Simulation summary

Task: estimate the r²SCAN with semicore states result for a Ga atom (bonded to 4 O at 1.81 to 1.87 Å) (the higher in coupling of 2 such) in amorphous In-Ga-Zn-O (In:Ga:Zn = 3:2:1) (quenched, defect-free, sample ID 5) (remark: such values missed their lab check; a learned potential made the glass).
Answer: ⁷¹Ga quadrupolar coupling constant C_Q 14.1 MHz

Task: estimate the PBEsol + harmonic transition-state theory on rescaled r²SCAN geometries and vibrations result for interstitial S diffusion in Ta2N (P-31m) (in its stable configuration S displaces N and occupies its site, in the direction of fastest diffusion, which lies in the (001) plane) (remark: not checked against measurements; the lowest interstitial has a host atom off its site, which may take a high barrier to reach; in the undisturbed crystal it would dissolve less, bind to vacancies more strongly and perhaps move faster; one saddle of the network is mostly a move of host atoms, with an assumed prefactor; most of the impurity would be trapped at vacancies, so a measured diffusivity would be lower; reaching this path from the most stable site may cost more).
Answer: log10 diffusivity (m²/s, T = 100 °C) -32.1, log10 diffusivity (m²/s, T = 400 °C) -20.7, log10 diffusivity (m²/s, T = 800 °C) -15.3, Arrhenius activation energy Ea of diffusion at 400 °C 1.91 eV and log₁₀[D₀/(m² s⁻¹)] at 400 °C -6.4

Task: estimate the r2SCAN meta-GGA result for N trapped at a vacancy of Co in CoSi (P213) (N next to 3 Si and 1 Co).
Answer: nearest N–Si separation 1.74 angstrom, nearest N–Co separation 1.94 angstrom and d(N–V_Co) with the vacancy at the nearest ideal Co site 1.09 angstrom

Task: estimate the G0W0@ωB97X-D3(BJ)//ωB97X-D3(BJ) result for gaseous CH2SiH3 (name: silylmethyl radical) (remark: not checked against measurements).
Answer: BE of occupied level 1 (levels counted from the highest, degeneracies grouped) 9.6 eV, BE of occupied level 2 (levels counted from the highest, degeneracies grouped) 12.5 eV, BE of occupied level 3 (levels counted from the highest, degeneracies grouped) 12.5 eV, BE of occupied level 4 (levels counted from the highest, degeneracies grouped) 12.9 eV, BE of occupied level 5 (levels counted from the highest, degeneracies grouped) 15.0 eV and BE of occupied level 6 (levels counted from the highest, degeneracies grouped) 15.4 eV

Q: What does HSE06 hybrid DFT give for Al_Zr-W_Hf in ordered Hf0.5Zr0.5O2 (Pc) (atomically ordered alloy, global-minimum geometry for each charge state q) (remark: the supercell may bias an open shell's anisotropy; not checked against measurements)?
A: The P_min (q = 0), lowest principal value of the elastic dipole tensor Pij (P > 0 for expansion) is -18.1 eV, the middle principal value of the elastic dipole tensor Pij at q = 0 (positive = expands the crystal) is -10.4 eV and the largest principal value of the elastic dipole tensor in charge state 0 (positive for lattice expansion) is -6.0 eV.

Q: What does HSE06 hybrid DFT give for near-interface Ga_Hf in an a-HfO2/a-InGaZnO4 stack (d = 1.7 Å from interface 2 into a-HfO2, local coordination 6 × O) (remark: one site in one model)?
A: The net spin magnetic moment in charge state +1 is 0.00 Bohr magnetons, the shortest bond distance from the Ga atom, to a neighbouring O, charge state +1 is 1.880 angstrom and the Q(Ga) from IAO analysis, charge state +1 is 1.02 e.

Task: estimate the PBEsol on rescaled r²SCAN geometries result for the C-O interstitial pair in Co (Fm-3m) (108-atom host supercell) (remark: not checked against measurements).
Answer: binding energy of the lowest-energy configuration found (positive = attractive) -0.047 eV

Task: estimate the rev-vdW-DF2 result for the reaction Ti(N(CH3)2)Cp(NH)* + H* → TiCp(NH)* + HN(CH3)2* on N/Ti-terminated TiN(100) (remark: this method missed its lab check; the saddle is only one stage's, and another may be higher; DFT didn't follow the whole path).
Answer: reaction barrier referenced to the separately adsorbed reactants 1.44 eV

Q: What does ωB97M-V//r²SCAN+rVV10 give for the reaction O-H* + HfCl4 → O-HfCl3* + HCl (first ligand exchange) on hydroxylated (-111) surface of monoclinic HfO2, bearing 2.3 terminal and 2.3 bridging OH groups per square nanometre (cell cross-section 1.31 nm² parallel to the surface) (remark: r2SCAN+rVV10 missed its lab check on barriers)?
A: The max(Ej − Ei) over all states i and later states j of the reaction path, including the desorbed state is 1.23 eV.

Q: What does LAK ΔSCF on r²SCAN geometries give for an O atom (of a hydroxyl; neighbours Zn at 2.03 Å (which has 4 O), Zn at 2.12 Å (5 O), In at 2.37 Å (5 O); H at 0.968 Å; 0.97 Å from the defect) at interstitial H (charge -1; as a hydroxyl; nearest metals Zn at 2.5 Å, Zn at 2.6 Å, In at 2.8 Å, Ga at 2.9 Å and Zn at 3.1 Å) in amorphous InGaZnO4 of low density (5.24 g/cm³) (remark: a learned potential made the glass; the structure isn't a minimum in HSE06; metals trap two of the electrons, and in HSE06 such forms are almost never as stable as charge +1; without the cell's charged background, about 0.2 eV higher per unit of positive charge)?
A: The O 1s binding energy relative to the average for oxygen in the defect-free film is 1.71 eV.

Task: estimate the r²SCAN-D4/SMD//B3LYP-D4 with no outer waters result for the binding of C3H2O4²⁻ to [Ce(C3H2O4)(H2O)8]⁺ in water to give [Ce(C3H2O4)2(H2O)4]⁻ and 4 H2O (ligand, in any protonation state: malonate) (remark: the same calculation in ωB97M-V/SMD missed its lab check; the method's mean absolute error on like measurements is 10.1 log units; Ce's f orbital was held fixed, which can move it by several kJ/mol).
Answer: log10 of the complex formation constant at 25 °C 12.0

Q: What does optB88-vdW//rev-vdW-DF2 give for MoI4 on H-precovered Mo(110) (10.7 H/nm²) (1.12 nm² of surface per periodic cell) (remark: the same calculation in rev-vdW-DF2 missed its lab check on clean surfaces; it may split as it lands)?
A: The Ead (negative = bound) is -5.45 eV.